First-principles data

| formula | system | method | remark | log10 of the uptake rate on Cu(111) over that on SiOCH (150 °C) |
|---|---|---|---|---|
| bare Cu(111) against SiOCH (modelled by methylated amorphous SiO2 with 2.8 Si-CH3 and 1.4 OH per nm²) | initial uptake of AlCl3 with no inhibitor, precursor pressure of 10 Pa | transition-state theory on r²SCAN+rVV10 (no better than guessing on published processes) | this method missed its lab check on sticking probabilities; first steps on ideal surfaces, not a film's selectivity; one patch of a glass that a learned potential made; the slab may have a lower form; this approach missed its lab check on selectivity; uptake on Cu(111) may be too high | 0.0 |